formula  space group  system  functional  remark  result
monoclinic ZrO2  P21/c  La on Zr's site next to a vacancy of O, charge -1, on the O site with 3 Zr at 2.05 to 2.16 Å, atom: Zr with 6 O at 2.10 to 2.36 Å, 2.0 Å from the defect  DFT (r2SCAN)  the vacancy's electrons may be shared out unevenly  ground-state Bader charge of Zr 2.10 e; Bader charge difference Δq of Zr (defective minus pristine crystal) -0.56 e
bare Mo(110)  -  band of the Mo-F stretch of F bonded to Mo and W (one mode per cell) at the reacting site before the step WF4* → WF3* + F* (earlier: WF6 dissociates at its bond to F, then the fragment gives F to the face), 1.1 nm² cell  r²SCAN+rVV10  not checked against measurements  IR intensity per cell with the field normal to the surface 2.2 km/mol
the reaction Zn(C2H5)2F* + WOF3* → WO(C2H5)F3* + Zn(C2H5)F* on W(110)  -  -  r²SCAN+rVV10//rev-vdW-DF2  this method puts whole depositions too far uphill; an adsorbate has partly split  reaction energy E_rxn, non-interacting separate adsorbates 0.13 eV
Co(0001)-supported Bi4 cluster  -  lowest form found, unreacted with the surface  r²SCAN+rVV10  this method missed its lab check; a larger cell may hold a lower, longer shape  energy released per atom when isolated adatoms aggregate into the cluster (positive if exothermic) 0.08 eV; detachment energy of one atom to an isolated adatom 0.14 eV
Br/Rh(111) with 1.3 Br atoms nm⁻² adsorbed on the originally clean surface  -  removal of one surface atom as Rh(g), 0.75 nm² cell  r²SCAN+rVV10  not checked against measurements; an upper bound; its electronic state is in doubt; r2SCAN+rVV10's magnetism here may be an artefact  removal energy at the easiest site found, with any ligands taken from the surface 7.08 eV
ordered In0.25Al0.75P  P-43m  Mn at an interstitial site (Mn(i)), an ordered alloy  r²SCAN with HSE06 band edges  a lower state may be missing  highest thermodynamically stable charge state 2 e; lowest value of q among the stable charge states 0.00 e
4H-SiC (P63mc) with a substitutional Mn concentration of 1.3×10²¹/cm³ (2.78% of Si lattice sites)  -  periodic array of neutral dopants, site beside 4 C (quasi-cubic), at the undoped r2SCAN lattice, site symmetry 3m, no spin-orbit coupling  LAK on r²SCAN geometries  not checked against measurements; another form is close in energy, and other methods may prefer it  net magnetic moment per dopant 3 Bohr magnetons; Mn local moment 3.06 Bohr magnetons; magnetic moment on the nearest neighbors of Mn -0.29 Bohr magnetons
amorphous In-Ga-Zn oxide (In:Ga:Zn = 10:1:1)  -  O atom (bonded to 3 In and 1 Zn; 3.31 Å from the defect) at an O vacancy holding one H (charge +1; as H on metal; the missing O was bonded to 2 Ga and 1 Zn; nearest metals Ga at 1.8 Å, Zn at 1.9 Å, Ga at 2.8 Å, Ga at 3.2 Å and In at 3.5 Å)  DFT (r2SCAN)  such values missed their lab check; a learned potential made the glass  C_Q(¹⁷O) 1.55 MHz; quadrupolar asymmetry parameter η_Q 0.88
Sb/Li co-substituted anatase TiO2 with 3 Sb and 1 Li on the Ti sublattice per 16 f.u.  -  lowest arrangement found, stress-free, space group C2, the ideal anatase cell's axes a ≤ b  DFT (PBEsol)  the same calculation in PBEsol on the r2SCAN+rVV10 structure missed its lab check  optical relative permittivity parallel to a 5.77; bb component of the electronic dielectric tensor 5.77; electronic (ion-clamped) permittivity along c 5.55
O interstitial defect in the vicinity of the orthorhombic Hf0.5Zr0.5O2(100)/a-SiO2 interface  -  0.4 Å into the orthorhombic Hf0.5Zr0.5O2 from interface 1, bonded to 1 Hf + 2 O at charge +2, bonded to 1 Hf + 1 Si + 1 Zr at charge -2, Fermi level at the VBM of orthorhombic Hf0.5Zr0.5O2, against O2 molecules  DFT (r2SCAN)  one site in one model; not checked against measurements  defect formation energy E_f for q = +2 -0.03 eV
oxygen vacancy with incorporated fluorine near the interface between amorphous Al2O3 and the amorphous SiO2 beneath it  -  2.1 Å into the amorphous Al2O3 from interface 1  TASK  one site in one model; includes a wider rearrangement of the stack; the same calculation in HSE06 missed its lab check  defect level (+1/-1) above E_V of a-Al2O3 4.20 eV
baddeleyite-type HfO2  -  Lu incorporated on the Hf sublattice complexed with Cu at an interstitial site (Lu(Hf)–Cu(i)), charge -2, atom: O with 1 Cu at 2.07 Å, 2 Hf at 2.08 to 2.10 Å, 1 Lu at 2.20 Å and 1 O at 2.52 Å, 2.1 Å from the defect  DFT (r2SCAN)  -  ground-state Bader charge of O -1.29 e; Bader charge difference Δq of O (defective minus pristine crystal) 0.01 e